Computed values

Within vdW-DF2, monoclinic K2MgGeSe3S [Cm] (remark: doubtful) is found to have a mh* (harmonic average over directions) of 0.926 mₑ. Within DFT (PBEsol), tetragonal Rb2K2OBr2 [I4/mmm] (remark: doubtful) is found to have a mh* (harmonic average over directions) of 1.484 mₑ. Within r2SCAN meta-GGA, trigonal CaInO6I [P312] is found to have a mh* (harmonic average over directions) of 4.292 mₑ. monoclinic Ba2SrPbPt2O6 [Cm] was studied in r2SCAN meta-GGA, where its mh* (harmonic average over directions) equals 1.641 mₑ, its highest Gamma-point phonon wavenumber of the calculated cell equals 583.3 1/cm and its formation energy referenced to the C2/m phases of BaSrPtO3 and BaPbPtO3 equals -0.363 meV atom⁻¹. monoclinic Sr2Ca4P3At3 [C2/m] was studied in DFT (PBEsol), where its mh* (harmonic average over directions) equals 0.525 mₑ, its GH equals 20.61 GPa, its isotropic Young's modulus in the Voigt–Reuss–Hill (VRH) scheme equals 51.42 GPa, its highest Gamma-point phonon wavenumber of the calculated cell equals 261.0 1/cm, its formation energy referenced to the R-3m phases of Sr2PAt and Ca2PAt equals 6.275 meV atom⁻¹ and its ν_VRH equals 0.247. Within DFT (PBEsol), tetragonal Sr4GeSe5 [I4] is found to have a mh* (harmonic average over directions) of 0.875 mₑ, a GH of 26.47 GPa, an isotropic Young's modulus in the Voigt–Reuss–Hill (VRH) scheme of 66.16 GPa, an elastic modulus C11 of 99.33 GPa and an elastic modulus C12 of 23.12 GPa. Within LAK, Rb2MgI4 [I4/mmm] is found to have a mh* (harmonic average over directions) of 1.395 mₑ. orthorhombic ordered K0.5Na0.5Mg0.25Zn0.75P [Fmm2] was studied in DFT (PBEsol) (remark: doubtful), where its mh* (harmonic average over directions) equals 0.539 mₑ. Within r2SCAN meta-GGA, rhombohedral SrSiF [R-3m] is found to have a mh* (harmonic average over directions) of 1.056 mₑ. Within DFT (PBEsol), Ca3Te2Se [Immm] is found to have a mh* (harmonic average over directions) of 0.328 mₑ, a GH of 27.97 GPa, an isotropic Young's modulus in the Voigt–Reuss–Hill (VRH) scheme of 69.15 GPa, a ν_VRH of 0.236 and a vL (polycrystal) of 4.333 km/s. monoclinic FrInS2 [C2/c] was studied in MS1, where its mh* (harmonic average over directions) equals 1.670 mₑ. monoclinic ordered Ag2ZrSe1.5S1.5 [Cm] was studied in r2SCAN meta-GGA, where its mh* (harmonic average over directions) equals 0.683 mₑ. monoclinic Ag2HgSiS3Se [Cm] was studied in DFT (PBEsol), where its mh* (harmonic average over directions) equals 0.919 mₑ, its GH equals 16.84 GPa, its isotropic Young's modulus in the Voigt–Reuss–Hill (VRH) scheme equals 46.11 GPa, its ν_VRH equals 0.369 and its vL (polycrystal) equals 3.761 km/s. Within DFT-LDA, cubic LiTiPdIn [F-43m] is found to have a mh* (harmonic average over directions) of 1.043 mₑ. Within TASK, trigonal Ag2TeF6 [P-31m] is found to have a mh* (harmonic average over directions) of 1.090 mₑ. Within HLE17, InGaAl4As6 [P3m1] is found to have a mh* (harmonic average over directions) of 0.294 mₑ.